Simulation summary

cubic TlAs [Pm3̄m, cubic] by PBEsol+SOC → volume 23.1 Å³/atom
corundum-type Ga₂O₃, (112̄0) plane strained biaxially by -1.5%, remaining dimensions unchanged by PET-OMat-S (machine-learned potential) → energy relative to the unstrained cell 6.456 meV/atom, mean in-plane stress, positive in tension -7.096 GPa
trigonal ZnSiN₂ [P3m1, trigonal] by PBEsol (remark: doubtful) → static dielectric constant 10.6
Pb2FeTaO6 [Fm-3m], at 4 GPa by MACE-MPA-0 (machine-learned potential) → volume 13.0 Å³/atom